Calculated properties

When ε-Mg<sub>2</sub>(PO<sub>4</sub>)(OH) is calculated with r²SCAN, the density is 2.85 g/cm³, the energy above competing phases is 6 meV/atom and the cohesive energy is 5.19 eV/atom. Experimentally, Mg2(PO4)(OH) (holtedahlite, P31m) has a density of 2.94 g/cm³ (measured specific gravity, natural sample).

When HfNb4Sb3Te [Cm] is calculated with r²SCAN, the density is 8.68 g/cm³, the energy above competing phases is 52 meV/atom, the cohesive energy is 5.11 eV/atom and the states at Fermi level is 0.34 per eV per atom.

We ran r²SCAN on Ca2ZrTiO6 [R3] and found that its density is 4.26 g/cm³ and its cohesive energy is 6.65 eV/atom.

When orthorhombic GdBrCl<sub>2</sub> [Cmcm] is calculated with r²SCAN+rVV10, the density is 5.04 g/cm³, the energy above competing phases is 7 meV/atom and the cohesive energy is 4.59 eV/atom.